Computed values

Crystal & Case & Theory & Remark & C_Q(¹⁷O) [MHz] & EFG asymmetry parameter η \\
\hline
a-InGaZnO$_{4}$ at a low density of 5.24 g/cm³ & O atom (bonded to 1 In, 1 Ga and 1 Zn; 3.36 Å from the defect) at an O vacancy (charge +2; the missing O was bonded to 2 Ga and 2 Zn; nearest metals Zn at 1.8 Å, Zn at 2.5 Å, Ga at 2.5 Å, Ga at 2.6 Å and Zn at 3.5 Å) & r2SCAN & such values missed their lab check; a learned potential made the glass; includes a lasting rearrangement of the glass & 5.43 & 0.21 \\